{"compound": "2H-SiC", "system": "from an initial WZ structure", "method": "GFN1-xTB (tight binding)", "total-energy difference E − E_P63mc [meV/atom]": 26.67}
{"compound": "zincblende GaN", "space_group": "F-43m", "method": "PET-OMat-S (machine-learned potential)", "remark": "doubtful: it includes the strain energy of another functional's geometry", "total-energy difference E − E_P63mc [meV/atom]": -276.6}
{"compound": "NdAuPb", "space_group": "P-3m1", "method": "SevenNet-0 (machine-learned potential)", "total-energy difference E − E_P63mc [meV/atom]": 150.1}
{"compound": "SnS2", "space_group": "Fd-3m", "method": "PET-OMat-S+D3(BJ) (machine-learned potential)", "total-energy difference E − E_P63mc [meV/atom]": 0.55}